(110)-oriented half-Heusler BiCePt surface, 9.6 Å thick film / PET-OMat-S (machine-learned potential) / γ_surf: 0.73 J m⁻²
Al3Cu2Sr (Cmcm), neutral Cu_Al (8-fold site), 24-atom simulation cell / r2SCAN meta-GGA / N(E) within ~0.4 eV of EF: 0.305 states/eV per atom
FeCo2Al4 (I4/mmm), neutral Co-on-Al antisite, 28-atom cell / TM / N(E) within ~0.4 eV of EF: 0.510 states/eV per atom / spin polarisation in the vicinity of the Fermi level: -11.21 % / net μ_spin per cell: 2.64 Bohr magnetons / largest single-site spin moment (m_max): 1.753 Bohr magnetons
(101)-oriented CaO2Y2 surface (I4/mmm), 11.3 Å thick film / r2SCAN meta-GGA (remark: doubtful) / N(E) within ~0.2 eV of EF: 0.679 states/eV per atom
Mo7Ti (P4/mmm), neutral V_Mo (site 3 of 4), 32-atom simulation cell / r²SCAN+SOC / N(E) within ~0.4 eV of EF: 0.677 states/eV per atom
CsCl-type PdSc / r2SCAN meta-GGA / N(E) within ~0.4 eV of EF: 0.636 states/eV per atom
H2KO2P (C2/c), neutral V_H, 24-site supercell, all Δμ = 0 relative to the elemental phases / HSE06 hybrid DFT / energy of formation: 1.50 eV
Cu7LaO12 (Im-3), neutral La_Cu (4-fold site), 40-atom simulation cell / BEEF-vdW / N(E) within ~0.4 eV of EF: 0.436 states/eV per atom
Mg6PtAg2 (P-3m1), (10-10) surface, 12.2 Å film / DFT (PBEsol) / computed band gap: 0.00 eV
Al3Ni12V2Zr13 (Pm), two solute atoms far from each other / HISS (remark: doubtful: it includes the strain energy of another functional's geometry) / energy change ΔE on forming the pair from isolated defects: 0.723 eV
HfPbS2Te2, ultrathin sheet / HSE06 hybrid DFT / computed band gap: 0.00 eV
BaSrBi2O5 (Pnma) / HSE06 hybrid DFT / computed band gap: 3.32 eV
LaZr2Ir2 (I4/mmm) / r2SCAN meta-GGA / unit-cell edge length a: 4.564 angstrom / length of lattice vector c: 10.96 angstrom
Hf2S5Se3Ti2 (Pm), neutral V_S (site 4 of 5), 24-atom simulation cell / r²SCAN+D3(BJ) / computed largest spacing between adjacent energy levels near the Fermi level: 0.374 eV / computed HOMO-LUMO energy gap ΔEHL: 0.000 eV
NbSe4TaTe4Zr2 (C2/m) / r²SCAN+D3(BJ) / mean atomic volume: 26.1 A^3/atom
Ge6Mo2W (Fmmm) / PBEsol+DMFT / computed band gap: 0.00 eV
AgCl6Na2Pb (R3) / HSE06 hybrid DFT / N(E) within ~0.4 eV of EF: 0.205 states/eV per atom
(100)-oriented AuRbS2 surface (Cmcm), 5.7 Å thick film / r2SCAN meta-GGA / electron affinity (EA): 2.89 eV
Al2Fe3Ga (P4/mmm) / PET-OMat-S (machine-learned potential) / arithmetic mean of the Voigt and Reuss shear moduli: 71.25 GPa / VRH-averaged elastic modulus E: 187.0 GPa / elastic modulus C11: 209.1 GPa / elastic modulus C12: 143.6 GPa / elastic modulus C13: 145.1 GPa / elastic modulus C33: 210.5 GPa
F6HgLiRb (P312) / DFT (PBEsol) / unit-cell edge length a: 5.425 angstrom / length of lattice vector c: 6.114 angstrom / mass density: 4.337 g/cm3 / average distance from each atom to its closest neighbor: 2.123 angstrom / minimum distance between any two atoms: 2.033 angstrom
Ga3Nb5 (I4/mcm) / HSE06 hybrid DFT / computed band gap: 0.00 eV [observed: band gap 0 eV (tetragonal, a metal, no gap)]
(10-10)-oriented AgAlY surface (P-62m), 18.6 Å thick film / vdW-DF3-opt2 / work function: 3.49 eV
(11-20)-oriented AlAs2B surface (R3m), 9.2 Å thick film / TASK / ionisation energy: 5.19 eV
(010)-oriented Ca2GeIn2Sr surface (Cmcm), 11.7 Å thick film / HSE06 hybrid DFT / computed band gap: 0.00 eV